With PET-MAD-S 1.6 (machine-learned potential), we obtain for ZrInSn [Cmcm] a lowest Γ-point phonon frequency excluding acoustic modes (imaginary reported as negative) of 57.51 1/cm.

With SevenNet-0 (machine-learned potential), we obtain for NiPtSn8 [C222] a lowest Γ-point phonon frequency excluding acoustic modes (imaginary reported as negative) of 35.54 1/cm.

Calculations on Co₅Fe₃ [Cmmm] with MEAM (force field) yield a lowest Γ-point phonon frequency excluding acoustic modes (imaginary reported as negative) of 78.34 1/cm.

Calculations on Au₅Bi [P2/m] with r²SCAN yield a lowest Γ-point phonon frequency excluding acoustic modes (imaginary reported as negative) of 11.93 1/cm.

With GGA-PBEsol, we obtain for orthorhombic indium tungstate (+3% biaxial strain in the (001) plane, other dimensions held) a lowest Γ-point phonon frequency excluding acoustic modes (imaginary reported as negative) of 40.12 1/cm.

Calculations on Ba2CN2H2 [P-3m1] with rev-vdW-DF2 yield a lowest Γ-point phonon frequency excluding acoustic modes (imaginary reported as negative) of 43.02 1/cm.

With SevenNet-l3i5 (machine-learned potential), we obtain for CrRh6Ru [P4/mmm] a lowest Γ-point phonon frequency excluding acoustic modes (imaginary reported as negative) of 98.26 1/cm.

Calculations on LaIn3 [Pm-3m] with PET-MAD-S 1.6 (machine-learned potential) yield a lowest Γ-point phonon frequency excluding acoustic modes (imaginary reported as negative) of 63.45 1/cm.

Calculations on Ti₆In₂N [P4/mmm] with PET-OMat-S (machine-learned potential) yield a lowest Γ-point phonon frequency excluding acoustic modes (imaginary reported as negative) of 109.2 1/cm.

Calculations on Ru₄Pd₅ [I4/mmm] with HSE yield a lowest Γ-point phonon frequency excluding acoustic modes (imaginary reported as negative) of 90.22 1/cm.

With MACE-MPA-0 (machine-learned potential), we obtain for Hg₄SnS₄Te [R3m] a lowest Γ-point phonon frequency excluding acoustic modes (imaginary reported as negative) of -107.4 1/cm.

With r²SCAN, we obtain for NbSbTe [P4/nmm] a lowest Γ-point phonon frequency excluding acoustic modes (imaginary reported as negative) of 22.85 1/cm.

With r2SCAN+D3(BJ), we obtain for C₈H₁₈N₂O₄ [C2/m] (at 4 GPa) a lowest Γ-point phonon frequency excluding acoustic modes (imaginary reported as negative) of -86.18 1/cm.

With PET-OMat-S+D3(BJ) (machine-learned potential), we obtain for Sc₂BiSbTe₆ [Cm] a lowest Γ-point phonon frequency excluding acoustic modes (imaginary reported as negative) of 44.02 1/cm.

With PET-OMat-S (machine-learned potential), we obtain for Mn₂CoPd₉ [P4/mmm] a lowest Γ-point phonon frequency excluding acoustic modes (imaginary reported as negative) of 71.91 1/cm.

Calculations on Ta₃Co₄Ge₂Si₂ [Immm] with GGA-PBEsol yield a lowest Γ-point phonon frequency excluding acoustic modes (imaginary reported as negative) of 83.45 1/cm.

With PET-MAD-S 1.6 (machine-learned potential), we obtain for Au₂HgSiSSe₃ [Cm] a lowest Γ-point phonon frequency excluding acoustic modes (imaginary reported as negative) of 21.82 1/cm.

With PET-OMAD-S (machine-learned potential), we obtain for Ca3MoO6 [C2/m] a lowest Γ-point phonon frequency excluding acoustic modes (imaginary reported as negative) of -55.83 1/cm.

Calculations on AlBi₂Se₄ [R3̄m] with rVV10 yield a lowest Γ-point phonon frequency excluding acoustic modes (imaginary reported as negative) of 19.00 1/cm.

With MACE-MPA-0 (machine-learned potential), we obtain for Ba₂CoOsO₆ [Fm3̄m] (remark: not the ground state) a lowest Γ-point phonon frequency excluding acoustic modes (imaginary reported as negative) of 96.57 1/cm.

With MACE-MPA-0 (machine-learned potential), we obtain for Li9Mg2CdO3 [P-3m1] a lowest Γ-point phonon frequency excluding acoustic modes (imaginary reported as negative) of 70.91 1/cm.

Calculations on Ru₂VO₆ [Cmmm] with SevenNet-l3i5 (machine-learned potential) (remark: doubtful: it relaxed to a cell whose proportions differ from the given one's by over 8%) yield a lowest Γ-point phonon frequency excluding acoustic modes (imaginary reported as negative) of -264.5 1/cm.

Calculations on BaCuZn₂ [Cmcm] with PET-OMat-S (machine-learned potential) yield a lowest Γ-point phonon frequency excluding acoustic modes (imaginary reported as negative) of 40.73 1/cm.

Calculations on W₅Al [C2/m] with PET-OMat-S (machine-learned potential) yield a lowest Γ-point phonon frequency excluding acoustic modes (imaginary reported as negative) of 113.0 1/cm.